DFT results

We ran SevenNet-0 (machine-learned potential) on AlHfNbO6 in P-31c and found that its single-crystal elastic constant C44 is 83.72 GPa, its isotropic Poisson ratio (VRH) is 0.303, its longitudinal wave velocity of the polycrystalline aggregate is 6.672 km/s, its transverse sound velocity v_t of the polycrystalline aggregate is 3.546 km/s and its elastic-constant Debye temperature T_D is 529.1 K.
We ran vdW-DF2 on SrMgZrPt2 in I-4m2 and found that its single-crystal elastic constant C33 is 96.15 GPa, its single-crystal elastic constant C44 is 19.39 GPa, its isotropic Poisson ratio (VRH) is 0.348, its longitudinal wave velocity of the polycrystalline aggregate is 3.464 km/s, its transverse sound velocity v_t of the polycrystalline aggregate is 1.674 km/s and its elastic-constant Debye temperature T_D is 192.4 K.
When HfN2SeZr in C2/m is calculated with DFT (PBEsol), the compression modulus is 164 GPa.
When Li3Zn in Pm-3m is calculated with PET-OMAD-S (machine-learned potential), the volume is 16.1 A^3/atom.
When AuCaPd in Imma is calculated with optPBE-vdW (remark: doubtful: it includes the strain energy of another functional's geometry), the E_f is -0.75 eV/atom.
When In2PdSc in P4/mmm is calculated with r2SCAN meta-GGA (remark: doubtful), the N(E) within ~0.2 eV of E_F is 0.651 states/eV per atom.
We ran r2SCAN meta-GGA on AcNaPb2SSe3 in Immm and found that its density ρ is 6.679 g/cc, its mean nearest-neighbour distance is 3.036 Å, its a-axis lattice constant is 6.101 Å, its lattice constant b is 6.183 Å, its lattice constant c is 12.30 Å and its mean bond length at the S site for 6-fold coordination is 3.051 Å.
When N2TeZr2 in P63/mmc (at 10 GPa) is calculated with r2SCAN meta-GGA (remark: without LO-TO splitting), the highest phonon wavenumber at q = 0 (without LO–TO splitting) is 627 cm-1.